Relaxed structures from a DFT study of N on O's site at the perfect basal screw dislocation in ZnO (P63mc)

They can include metastable forms and reference structures, such as a clean host or a free molecule. Learned potentials proposed many of the starting structures, and made any amorphous part.

The defect in the perfect supercell (NO287Zn288, charge +1, net moment 2 μB), relaxed in r2SCAN:
576
Lattice="16.8108 -15.6338 0 16.8108 15.6338 0 0 0 12.941" pbc="T T T"
Zn 13.076 -10.432 -0.001
O 13.078 -8.454 0
Zn 9.344 -7.829 0.001
O 26.148 -5.851 0
O 9.343 -5.849 0.001
O 14.946 -5.846 0
O 20.548 -5.847 -0.001
Zn 7.476 -5.225 0.003
Zn 13.079 -5.221 0.001
Zn 18.68 -5.218 -0.001
Zn 24.282 -5.22 -0.001
O 7.469 -3.242 0.001
O 13.076 -3.242 0
O 18.679 -3.24 0
O 24.283 -3.242 0
O 29.891 -3.243 0.001
Zn 3.791 -2.605 0.035
Zn 9.341 -2.62 0.001
Zn 14.945 -2.615 0
Zn 20.547 -2.612 -0.001
Zn 26.15 -2.616 0
O 9.322 -0.64 0
O 14.94 -0.636 0
O 20.546 -0.634 0
O 26.152 -0.638 0
O 31.757 -0.636 0
Zn 13.073 -0.01 0
Zn 18.678 -0.007 0
Zn 24.283 -0.01 0
Zn 29.885 -0.01 0
O 13.07 1.968 -0.001
O 18.676 1.971 0
O 24.283 1.969 0
Zn 14.939 2.598 0
Zn 20.545 2.597 0
Zn 26.151 2.594 -0.001
O 9.332 4.569 -0.001
O 14.939 4.577 0
O 20.545 4.577 0.002
O 26.154 4.572 0
Zn 13.071 5.201 0
Zn 18.676 5.2 0.001
Zn 24.285 5.196 0.001
O 13.073 7.18 0
O 18.678 7.181 0.002
O 24.287 7.176 0
Zn 9.335 7.805 -0.001
Zn 14.94 7.809 0.001
Zn 20.548 7.795 0.003
O 14.945 9.789 0.002
O 20.553 9.777 0.006
Zn 13.074 10.41 0.001
Zn 18.694 10.418 0.005
O 18.725 12.409 0.006
Zn 14.944 13.018 0.001
O 15.873 -13.665 1.617
Zn 17.734 -13.025 1.624
O 12.145 -11.061 1.617
O 17.744 -11.051 1.618
Zn 15.874 -10.426 1.617
Zn 21.477 -10.429 1.612
O 10.277 -8.455 1.618
O 15.879 -8.451 1.617
O 21.479 -8.456 1.614
Zn 12.145 -7.828 1.617
Zn 17.747 -7.825 1.615
Zn 23.347 -7.825 1.615
O 6.55 -5.859 1.621
O 12.145 -5.849 1.618
O 17.748 -5.848 1.617
O 23.348 -5.848 1.617
Zn 10.278 -5.225 1.619
Zn 15.88 -5.219 1.617
Zn 21.481 -5.217 1.616
Zn 27.082 -5.223 1.617
O 4.686 -3.283 1.646
O 10.274 -3.245 1.618
O 15.878 -3.241 1.618
O 21.481 -3.24 1.617
O 27.086 -3.244 1.617
Zn 6.546 -2.633 1.627
Zn 12.144 -2.617 1.618
Zn 17.746 -2.612 1.617
Zn 23.349 -2.614 1.617
Zn 28.952 -2.618 1.617
O 0.941 -0.624 1.603
O 6.517 -0.646 1.622
O 12.135 -0.638 1.617
O 17.743 -0.634 1.618
O 23.349 -0.635 1.618
O 28.955 -0.639 1.617
Zn 4.643 -0.054 1.641
Zn 10.269 -0.013 1.614
Zn 15.875 -0.008 1.617
Zn 21.48 -0.008 1.618
Zn 27.085 -0.012 1.618
Zn 32.687 -0.006 1.615
O 4.655 1.923 1.603
O 10.266 1.964 1.615
O 15.873 1.97 1.617
O 21.48 1.971 1.618
O 27.086 1.967 1.617
Zn 6.526 2.581 1.609
Zn 12.136 2.595 1.616
Zn 17.741 2.596 1.618
Zn 23.348 2.594 1.618
Zn 28.952 2.595 1.617
O 6.527 4.556 1.614
O 12.136 4.573 1.617
O 17.741 4.576 1.618
O 23.35 4.574 1.619
Zn 10.268 5.199 1.615
Zn 15.874 5.204 1.618
Zn 21.481 5.197 1.62
Zn 27.087 5.199 1.618
O 10.269 7.177 1.616
O 15.877 7.184 1.618
O 21.484 7.179 1.623
Zn 12.137 7.805 1.617
Zn 17.744 7.809 1.618
Zn 23.356 7.794 1.62
O 12.14 9.784 1.618
O 17.751 9.793 1.614
Zn 15.88 10.414 1.618
Zn 21.489 10.376 1.631
O 15.893 12.396 1.615
Zn 17.755 13.028 1.614
O 18.676 -13.673 3.231
Zn 14.94 -13.037 3.236
O 14.945 -11.06 3.234
O 20.547 -11.074 3.227
Zn 13.076 -10.432 3.235
Zn 18.681 -10.429 3.234
O 13.079 -8.454 3.235
O 18.682 -8.454 3.234
O 24.278 -8.46 3.231
Zn 9.344 -7.831 3.237
Zn 14.945 -7.824 3.235
Zn 20.547 -7.822 3.232
O 9.346 -5.851 3.238
O 26.149 -5.851 3.235
O 14.947 -5.847 3.235
O 20.548 -5.846 3.234
Zn 7.479 -5.23 3.241
Zn 13.079 -5.221 3.236
Zn 18.68 -5.218 3.234
Zn 24.282 -5.22 3.234
O 7.479 -3.249 3.243
O 13.076 -3.243 3.235
O 18.679 -3.24 3.235
O 24.283 -3.242 3.235
O 29.891 -3.244 3.233
Zn 3.739 -2.641 3.25
Zn 9.347 -2.621 3.238
Zn 14.945 -2.614 3.235
Zn 20.547 -2.612 3.235
Zn 26.151 -2.617 3.235
O 9.332 -0.641 3.233
O 14.94 -0.636 3.235
O 20.546 -0.634 3.236
O 26.152 -0.638 3.235
O 31.76 -0.639 3.23
Zn 1.861 -0.016 3.237
Zn 7.47 -0.016 3.238
Zn 13.073 -0.01 3.234
Zn 18.678 -0.008 3.236
Zn 24.284 -0.01 3.236
Zn 29.888 -0.013 3.234
O 7.461 1.959 3.227
O 13.07 1.968 3.234
O 18.676 1.971 3.236
O 24.283 1.968 3.236
O 29.887 1.965 3.234
Zn 3.73 2.587 3.227
Zn 9.332 2.592 3.231
Zn 14.939 2.597 3.234
Zn 20.544 2.596 3.236
Zn 26.151 2.593 3.235
O 9.332 4.569 3.232
O 14.939 4.576 3.235
O 20.544 4.576 3.237
O 26.154 4.572 3.236
Zn 7.466 5.197 3.228
Zn 13.071 5.201 3.234
Zn 18.675 5.2 3.236
Zn 24.285 5.196 3.238
O 13.073 7.18 3.234
O 18.675 7.18 3.236
O 24.288 7.175 3.24
Zn 9.335 7.805 3.233
Zn 14.94 7.807 3.235
Zn 20.545 7.795 3.242
O 14.945 9.787 3.233
O 20.544 9.775 3.247
Zn 13.074 10.41 3.235
Zn 18.678 10.408 3.24
O 18.678 12.391 3.235
Zn 14.947 13.014 3.233
O 3.73 -0.655 3.26
O 17.747 -11.063 4.849
Zn 21.479 -10.434 4.845
O 21.479 -8.458 4.848
Zn 23.347 -7.827 4.849
O 4.667 1.961 4.843
O 10.266 1.965 4.849
Zn 6.536 2.594 4.849
O 6.534 4.569 4.849
Zn 10.268 5.199 4.849
O 15.877 -13.669 4.85
Zn 17.743 -13.039 4.851
O 12.145 -11.062 4.852
Zn 15.879 -10.431 4.851
O 10.278 -8.456 4.855
O 15.88 -8.454 4.851
Zn 12.145 -7.828 4.853
Zn 17.747 -7.824 4.85
O 6.541 -5.853 4.857
O 12.146 -5.849 4.854
O 17.747 -5.847 4.852
O 23.348 -5.85 4.851
Zn 10.28 -5.225 4.856
Zn 15.88 -5.219 4.853
Zn 21.482 -5.218 4.852
Zn 27.083 -5.223 4.852
O 4.675 -3.253 4.866
O 10.277 -3.245 4.856
O 15.878 -3.241 4.853
O 21.482 -3.241 4.853
O 27.086 -3.244 4.852
Zn 6.542 -2.626 4.858
Zn 12.146 -2.617 4.854
Zn 17.746 -2.612 4.853
Zn 23.349 -2.614 4.853
Zn 28.954 -2.619 4.852
O 0.932 -0.643 4.852
O 6.536 -0.645 4.854
O 12.138 -0.638 4.852
O 17.743 -0.634 4.853
O 23.349 -0.636 4.853
O 28.956 -0.64 4.851
Zn 4.674 -0.015 4.866
Zn 10.272 -0.013 4.851
Zn 15.875 -0.008 4.853
Zn 21.481 -0.008 4.853
Zn 27.086 -0.013 4.853
Zn 32.684 -0.013 4.854
O 15.872 1.97 4.853
O 21.48 1.97 4.854
O 27.086 1.966 4.853
Zn 12.136 2.595 4.851
Zn 17.741 2.597 4.853
Zn 23.348 2.593 4.853
Zn 28.952 2.594 4.852
O 12.136 4.573 4.851
O 17.741 4.576 4.854
O 23.349 4.573 4.855
Zn 15.873 5.201 4.853
Zn 21.481 5.196 4.856
Zn 27.087 5.199 4.854
O 10.269 7.177 4.851
O 15.873 7.181 4.853
O 21.483 7.176 4.859
Zn 12.137 7.805 4.852
Zn 17.741 7.804 4.855
Zn 23.351 7.8 4.856
O 12.141 9.784 4.852
O 17.743 9.785 4.856
Zn 15.874 10.409 4.855
Zn 21.484 10.4 4.861
O 15.877 12.389 4.854
Zn 17.744 13.011 4.856
O 18.679 -13.671 6.466
Zn 14.942 -13.039 6.468
O 14.946 -11.061 6.468
O 20.546 -11.062 6.464
Zn 13.078 -10.433 6.47
Zn 18.678 -10.43 6.467
O 13.079 -8.455 6.471
O 18.68 -8.454 6.468
O 24.28 -8.456 6.467
Zn 9.343 -7.831 6.471
Zn 14.946 -7.826 6.469
Zn 20.547 -7.825 6.466
O 9.344 -5.851 6.473
O 14.947 -5.848 6.47
O 20.548 -5.848 6.468
O 26.15 -5.849 6.47
Zn 7.477 -5.229 6.474
Zn 13.08 -5.221 6.471
Zn 18.681 -5.218 6.469
Zn 24.282 -5.221 6.469
O 7.476 -3.248 6.475
O 13.077 -3.243 6.472
O 18.68 -3.24 6.47
O 24.284 -3.243 6.47
O 29.887 -3.245 6.471
Zn 3.736 -2.625 6.478
Zn 9.345 -2.62 6.472
Zn 14.945 -2.614 6.471
Zn 20.547 -2.613 6.47
Zn 26.152 -2.617 6.471
O 3.731 -0.645 6.471
O 9.339 -0.641 6.471
O 14.94 -0.635 6.471
O 20.546 -0.634 6.471
O 26.153 -0.639 6.47
O 31.755 -0.641 6.471
Zn 1.863 -0.015 6.471
Zn 7.476 -0.014 6.469
Zn 13.073 -0.01 6.471
Zn 18.678 -0.008 6.471
Zn 24.284 -0.011 6.471
Zn 29.885 -0.013 6.471
O 7.468 1.963 6.465
O 13.069 1.968 6.469
O 18.676 1.971 6.471
O 24.283 1.968 6.471
O 29.887 1.966 6.469
Zn 3.733 2.597 6.461
Zn 9.338 2.594 6.468
Zn 14.938 2.596 6.47
Zn 20.544 2.596 6.471
Zn 26.151 2.594 6.47
O 9.335 4.571 6.468
O 14.938 4.575 6.471
O 20.544 4.575 6.473
O 26.153 4.572 6.471
Zn 7.469 5.202 6.466
Zn 13.07 5.2 6.47
Zn 18.676 5.2 6.472
Zn 24.284 5.198 6.472
O 13.071 7.179 6.47
O 18.677 7.181 6.473
O 24.286 7.178 6.474
Zn 9.338 7.806 6.469
Zn 14.939 7.805 6.472
Zn 20.546 7.801 6.474
O 14.942 9.784 6.473
O 20.546 9.782 6.478
Zn 13.073 10.41 6.471
Zn 18.677 10.406 6.474
O 18.679 12.388 6.474
Zn 14.942 13.014 6.473
O 15.877 -13.668 8.085
Zn 17.743 -13.038 8.081
O 12.144 -11.061 8.087
O 17.746 -11.061 8.083
Zn 15.878 -10.431 8.086
Zn 21.48 -10.43 8.082
O 10.277 -8.455 8.089
O 15.88 -8.454 8.086
O 21.48 -8.455 8.084
Zn 12.145 -7.828 8.087
Zn 17.746 -7.822 8.084
Zn 23.348 -7.826 8.085
O 6.54 -5.85 8.092
O 12.145 -5.849 8.089
O 17.747 -5.846 8.086
O 23.349 -5.849 8.087
Zn 10.278 -5.224 8.09
Zn 15.88 -5.218 8.088
Zn 21.482 -5.219 8.086
Zn 27.083 -5.223 8.088
O 4.673 -3.248 8.096
O 10.275 -3.244 8.091
O 15.878 -3.24 8.088
O 21.481 -3.241 8.088
O 27.086 -3.244 8.089
Zn 6.542 -2.622 8.088
Zn 12.144 -2.617 8.089
Zn 17.746 -2.613 8.088
Zn 23.349 -2.615 8.088
Zn 28.954 -2.619 8.091
O 0.933 -0.641 8.09
O 6.538 -0.642 8.085
O 12.137 -0.638 8.09
O 17.743 -0.634 8.088
O 23.349 -0.636 8.088
O 28.955 -0.64 8.089
Zn 4.675 -0.008 8.074
Zn 10.271 -0.012 8.09
Zn 15.875 -0.008 8.089
Zn 21.481 -0.009 8.088
Zn 27.086 -0.012 8.089
Zn 32.685 -0.012 8.088
O 4.669 1.967 8.078
O 10.268 1.965 8.086
O 15.872 1.971 8.088
O 21.48 1.97 8.089
O 27.085 1.966 8.088
Zn 6.538 2.597 8.082
Zn 12.138 2.595 8.088
Zn 17.741 2.597 8.089
Zn 23.348 2.595 8.088
Zn 28.952 2.594 8.086
O 6.535 4.572 8.084
O 12.136 4.573 8.088
O 17.741 4.577 8.09
O 23.349 4.574 8.089
Zn 10.269 5.201 8.087
Zn 15.873 5.202 8.089
Zn 21.48 5.199 8.09
Zn 27.087 5.199 8.088
O 10.27 7.178 8.087
O 15.874 7.182 8.09
O 21.482 7.18 8.092
Zn 12.138 7.806 8.088
Zn 17.742 7.806 8.091
Zn 23.351 7.802 8.09
O 12.141 9.785 8.09
O 17.745 9.787 8.095
Zn 15.875 10.41 8.09
Zn 21.483 10.404 8.093
O 15.879 12.39 8.091
Zn 17.745 13.013 8.092
O 18.677 -13.668 9.701
Zn 14.94 -13.036 9.7
O 14.945 -11.059 9.703
O 20.545 -11.061 9.7
Zn 13.076 -10.432 9.704
Zn 18.679 -10.425 9.699
O 13.079 -8.454 9.705
O 18.68 -8.45 9.702
O 24.279 -8.456 9.704
Zn 9.343 -7.829 9.706
Zn 14.945 -7.824 9.703
Zn 20.548 -7.823 9.702
O 9.342 -5.849 9.707
O 14.946 -5.847 9.705
O 20.549 -5.847 9.704
O 26.149 -5.85 9.706
Zn 7.476 -5.226 9.709
Zn 13.079 -5.221 9.706
Zn 18.681 -5.218 9.705
Zn 24.282 -5.221 9.705
O 7.472 -3.244 9.71
O 13.076 -3.242 9.707
O 18.68 -3.24 9.706
O 24.283 -3.243 9.706
O 29.892 -3.243 9.709
Zn 3.742 -2.624 9.711
Zn 9.342 -2.619 9.707
Zn 14.945 -2.614 9.706
Zn 20.548 -2.613 9.705
Zn 26.151 -2.617 9.706
O 3.736 -0.641 9.681
O 9.33 -0.639 9.708
O 14.94 -0.635 9.706
O 20.546 -0.635 9.706
O 26.152 -0.638 9.706
O 31.76 -0.639 9.71
Zn 1.865 -0.012 9.703
Zn 7.467 -0.011 9.703
Zn 13.073 -0.01 9.708
Zn 18.678 -0.008 9.706
Zn 24.283 -0.01 9.706
Zn 29.888 -0.013 9.707
O 7.467 1.964 9.7
O 13.07 1.968 9.706
O 18.676 1.971 9.706
O 24.283 1.969 9.706
O 29.886 1.965 9.704
Zn 3.731 2.599 9.692
Zn 9.338 2.595 9.704
Zn 14.939 2.597 9.706
Zn 20.544 2.596 9.706
Zn 26.151 2.594 9.705
O 9.335 4.571 9.704
O 14.939 4.576 9.707
O 20.544 4.576 9.707
O 26.153 4.573 9.706
Zn 7.468 5.201 9.703
Zn 13.071 5.201 9.706
Zn 18.676 5.203 9.708
Zn 24.284 5.199 9.707
O 13.073 7.18 9.706
O 18.677 7.184 9.71
O 24.286 7.179 9.708
Zn 9.337 7.806 9.705
Zn 14.94 7.807 9.708
Zn 20.546 7.804 9.709
O 14.945 9.788 9.711
O 20.547 9.786 9.712
Zn 13.075 10.411 9.707
Zn 18.679 10.414 9.709
O 18.683 12.397 9.714
Zn 14.948 13.015 9.711
O 15.874 -13.664 11.319
Zn 17.734 -13.023 11.307
O 12.144 -11.061 11.322
O 17.744 -11.05 11.316
Zn 15.874 -10.426 11.32
Zn 21.478 -10.431 11.318
O 10.277 -8.455 11.324
O 21.479 -8.456 11.321
O 15.878 -8.45 11.322
Zn 12.145 -7.827 11.323
Zn 17.747 -7.824 11.321
Zn 23.347 -7.826 11.322
O 6.542 -5.85 11.326
O 12.145 -5.848 11.324
O 17.747 -5.847 11.322
O 23.348 -5.849 11.323
Zn 10.278 -5.224 11.325
Zn 15.88 -5.219 11.323
Zn 21.481 -5.218 11.322
Zn 27.082 -5.223 11.324
O 4.673 -3.254 11.334
O 10.274 -3.243 11.325
O 15.878 -3.241 11.323
O 21.481 -3.241 11.323
O 27.086 -3.244 11.324
Zn 6.539 -2.616 11.322
Zn 12.143 -2.616 11.324
Zn 17.746 -2.613 11.323
Zn 23.349 -2.614 11.323
Zn 28.952 -2.618 11.324
O 0.942 -0.623 11.338
O 6.514 -0.634 11.315
O 12.134 -0.637 11.325
O 17.743 -0.634 11.323
O 23.349 -0.636 11.323
O 28.954 -0.639 11.324
Zn 4.629 -0.022 11.315
Zn 10.268 -0.013 11.326
Zn 15.876 -0.008 11.324
Zn 21.48 -0.008 11.323
Zn 27.085 -0.011 11.323
Zn 32.687 -0.006 11.326
O 4.667 1.96 11.308
O 10.267 1.965 11.322
O 15.873 1.97 11.323
O 21.48 1.971 11.324
O 27.086 1.967 11.323
Zn 6.535 2.592 11.318
Zn 12.136 2.595 11.323
Zn 17.741 2.597 11.323
Zn 23.348 2.594 11.323
Zn 28.952 2.595 11.321
O 6.533 4.567 11.32
O 12.136 4.573 11.323
O 17.742 4.576 11.325
O 23.349 4.574 11.324
Zn 10.268 5.2 11.323
Zn 15.874 5.204 11.324
Zn 21.481 5.198 11.324
Zn 27.086 5.2 11.323
O 10.27 7.177 11.323
O 15.878 7.185 11.325
O 21.483 7.179 11.325
Zn 12.137 7.806 11.323
Zn 17.745 7.812 11.327
Zn 23.352 7.801 11.325
O 12.14 9.785 11.324
O 17.752 9.796 11.334
Zn 15.88 10.415 11.327
Zn 21.484 10.398 11.33
O 15.895 12.397 11.33
Zn 17.759 13.027 11.336
O 18.656 -13.63 12.937
Zn 14.941 -13.034 12.938
O 14.945 -11.058 12.939
O 20.546 -11.068 12.936
Zn 18.677 -10.432 12.937
O 18.68 -8.455 12.939
O 24.278 -8.46 12.94
Zn 14.945 -7.823 12.94
Zn 20.546 -7.823 12.937
N 3.729 -0.639 12.929
Zn 1.897 0.035 12.938
Zn 7.455 -0.02 12.938
O 7.462 1.957 12.936
O 29.887 1.967 12.94
Zn 3.729 2.594 12.927
Zn 9.332 2.591 12.939
Zn 7.465 5.197 12.94
